Simulation summary

Compound  Case  Functional  Remark  Result
restructured clean β-Si₃N₄(0001) after N-to-Cl exchange of 4.0 N nm⁻² at 3 Cl per N removed  cell area 1.50 nm²  r2SCAN+rVV10  a rebuilt layer, which a real surface needn't reach; from a provisional projection  mean ICOHP of the intact back bonds to N before the modification (lifted surface Si bonded to 3 Cl of the added atoms) -11.18 eV; mean ICOHP of the intact back bonds to N after the modification (lifted surface Si bonded to 3 Cl of the added atoms) -7.79 eV
AlN(10-10), with one OH on each top Al and one H on each top N, after replacing 4.3 OH per nm² by Cl  cell area 0.93 nm²  r2SCAN+rVV10  from a provisional projection; the starting surface has a lower form  mean ICOHP of the intact back bonds to N before the modification (surface Al bonded to 1 Cl of the added atoms) -5.43 eV; mean ICOHP of the intact back bonds to N after the modification (surface Al bonded to 1 Cl of the added atoms) -5.38 eV